Simulation summary

| compound | system | theory | remark | result |
|---|---|---|---|---|
| amorphous SiO$_{2}$ surface with 4.1 OH groups per nm² | band of the Si-O stretch of OH bonded to Si (mixed with the motion of the slab's own bonds; one mode per cell) at the reacting site after the step O-H* + (O)2HfCl2* → (O)3HfCl* + HCl (earlier: HfCl4 binds at O-H and loses Cl as HCl, then the grafted group loses Cl as HCl to another O-H), 1.5 nm² surface cell | PBEsol | one small patch, and a learned potential made the glass; the product may have lower forms | ⟨d⟩ of the stretching bonds 1.630 angstrom |
| NH$_{2}$/NH-terminated β-Si$_{3}$N$_{4}$(0001) (6.0 NH$_{2}$ nm⁻², 6.0 NH nm⁻²) | band of the antisymmetric Si-N stretch of NH bonded to two Si (mixed with the bend of NH bonded to two Si; one mode per cell) at the reacting site after the step N-H* + Hf(NMe2)4 → N-Hf(NMe2)3* + HNMe2, 1.5 nm² surface cell | r²SCAN+rVV10 | the product may have lower forms | ⟨d⟩ of the stretching bonds 1.708 angstrom; longitudinal interatomic force constant (Cartesian IFC) of the bond 20.6 eV/Å²; contribution of the assigned motion to the band 40 % |
| Si(100)-(2×1), with one OH and one H on each dimer, and every OH on the same side of the row | band of the antisymmetric Hf-Cl stretch of Cl bonded to Hf (one mode per cell) at the reacting site after the step O-H* + HfCl4 → O-HfCl3* + HCl, 1.2 nm² cell | r²SCAN+rVV10 | the product may have lower forms | ⟨d⟩ of the stretching bonds 2.341 angstrom; longitudinal interatomic force constant (Cartesian IFC) of the bond 13.2 eV/Å² |
| hydroxylated α-Al$_{2}$O$_{3}$(0001) slab bearing 15.3 bridging OH per square nanometer of surface | band of the Al-O stretch of OH bonded to two Al (mixed with the bend of OH bonded to two Al; 2 modes per cell) at the reacting site after the step O-H* + O-MoF5* → (O)2MoF4* + HF (earlier: MoF6 binds at O-H and loses F as HF), 1.4 nm² surface cell | r²SCAN+rVV10 | the product may have lower forms | ⟨d⟩ of the stretching bonds 1.796 angstrom; longitudinal interatomic force constant (Cartesian IFC) of the bond 12.4 eV/Å² |
| hydroxylated m-HfO$_{2}$($\bar{1}$11) with 2.3 terminal and 2.3 bridging OH groups per nm² | band of the symmetric C-H stretch of CH2 bonded to C and Zn (one mode per cell) at the reacting site after the step O-H* + ZnEt2 → O-ZnEt* + C2H6, 1.3 nm² surface cell | r²SCAN+rVV10 | the product may have lower forms | ⟨d⟩ of the stretching bonds 1.096 angstrom; longitudinal interatomic force constant (Cartesian IFC) of the bond 29.3 eV/Å² |